{"compound": "Cd3Se2S", "space_group": "Cmc2_1, no. 36", "method": "r2SCAN+D4", "remark": "doubtful: it includes the strain energy of another functional's geometry", "energy of mixing ΔE_mix (reference states: CdS and CdSe, both in space group P63mc) [meV/atom]": 1.751}
{"compound": "Cd3SeS2", "space_group": "Cmc2_1, no. 36", "method": "DFT-HSE06", "remark": "doubtful: it includes the strain energy of another functional's geometry", "energy of mixing ΔE_mix (reference states: CdS and CdSe, both in space group P63mc) [meV/atom]": 2.313}